Computed values

Sr$_{3}$SnAs$_{4}$ (space group No. 62), S dopant on an As site (S$_{As}$), multiplicity 4, Wyckoff letter c, fractional position 0.18, 0.25, 0.79
functional: r2SCAN+rVV10 with HSE06 band edges
remark: further charges may be stable
number of unpaired electrons in the +1 charge state: 0.00
number of unpaired electrons in the 0 charge state: 1

scheelite-type BaWO$_{4}$ (space group No. 88), Ta dopant on a W site (Ta$_{W}$)
functional: r2SCAN with HSE06 band edges
remark: further charges may be stable
number of unpaired electrons in the +1 charge state: 0.00
number of unpaired electrons in the 0 charge state: 1
number of unpaired electrons in the -1 charge state: 0.00

Rb$_{2}$CuTaSe$_{4}$ (space group No. 70), Se vacancy (V$_{Se}$)
functional: r2SCAN+rVV10 with HSE06 band edges
remark: further charges may be stable
number of unpaired electrons in the +1 charge state: 1
number of unpaired electrons in the 0 charge state: 0.00

MgP$_{2}$ (space group No. 96), P vacancy (V$_{P}$), Wyckoff site 8b, x = 0.02, y = 0.02, z = 0.63
functional: r2SCAN with HSE06 band edges
number of unpaired electrons in the +1 charge state: 0.00
number of unpaired electrons in the 0 charge state: 1
number of unpaired electrons in the -1 charge state: 0.00